[MACE-MPA-0 (machine-learned potential)] YCo3Ni2 (space group Cmmm): formation energy = -0.2 eV/atom
[LDA] ZnAsS (space group Pnma) (remark: doubtful: it includes the strain energy of another functional's geometry): formation energy = -0.3 eV/atom